Computed values

## AlGaN2 (space group Pmn21), 2 + 2 superlattice
DFT-PBE results
mass density: 4.624 g cm⁻³
mean nearest-neighbour distance: 1.917 Å
a-axis lattice constant: 3.164 Å
b-axis lattice constant: 6.329 Å
c-axis length: 4.474 Å
average distance d_avg from Al to the 4 nearest atoms: 1.908 Å